First-principles data

We ran GGA-PBEsol on Ga6ON5 (space group P3m1) and found that its formation enthalpy is -0.64 eV/atom. When Tl3InSb2Te2Se4 (space group P-3m1) is calculated with r²SCAN, the formation enthalpy is -0.41 eV/atom. We ran r2SCAN+rVV10 on BiHgO2Cl (space group Pnma) and found that its formation enthalpy is -1.02 eV/atom. We ran r²SCAN on RbRh2As2 (space group I4/mmm) and found that its formation enthalpy is -0.72 eV/atom.